RPBE gives SnHfSiO6 (P2221) (P2221 order with 0% unlike pairs) (remark: doubtful: it includes the strain energy of another functional's geometry) an energy per atom referenced to the P2 atomic arrangement of 7.910 meV/atom.